DFT results

formula & symmetry & case & method & remark & result \\
\hline
elpasolite Rb2KScF6 & Fm-3m & - & r2SCAN meta-GGA & doubtful & hole effective mass (harmonic mean over directions) 5.779 m0 \\
Pb3SSeTe & P3m1 & - & MACE-MPA-0 (machine-learned potential) & - & incompressibility 43 GPa \\
rutile TiO2 & P42/mnm & -1% biaxial strain in the (001) plane & DFT-LDA & - & strain energy 2.504 meV atom⁻¹; mean in-plane stress (negative in compression) -4.026 GPa \\
Ti3MoS7Se & P3m1 & uniaxially strained by +1.2% along [11-20] & PBE+D3(BJ) & - & mean transverse normal strain -0.308 % \\